Calculated properties

crystal, symmetry, theory, remark, "E_mix (ref. TaNb2W8 and TaNb2Mo8, both C2/m) [meV/atom]"
TaNb2Mo7W, No. 8, HSE06 hybrid DFT, doubtful: it includes the strain energy of another functional's geometry, -1.573